First-principles data

| compound | space group | method | remark | result |
|---|---|---|---|---|
| Nb$_2$PS | Pmm2 | r2SCAN | the crystal is unstable | energy liberated by reaction with solid Al 0.97 eV per Al atom |
| PbTi$_3$O$_7$ | P2$_1$/m | an optimally tuned hybrid (PBE-based) | - | tuned short-range Fock exchange fraction α 19.1 %; Wannier function spread (tuning orbital) 2.07 Å² |